Calculated properties

rhombohedral sodium iodate (R3c) | r2SCAN | total magnetic moment per atom 0.0 Bohr magnetons per atom
Rb5TaCu2P4 (P-1) | r2SCAN | total magnetic moment per atom 0.0 Bohr magnetons per atom
layered lithium niobite | r2SCAN | total magnetic moment per atom 0.0 Bohr magnetons per atom
rock-salt titanium(II) oxide | r2SCAN | total magnetic moment per atom 0.0 Bohr magnetons per atom